Formula & Space group & Functional & Remark & Highest-frequency Γ mode without LO–TO splitting [1/cm] \\
\hline
Ba$_2$SeF$_2$ & I4/mmm & r2SCAN+rVV10 & without LO-TO splitting & 275 \\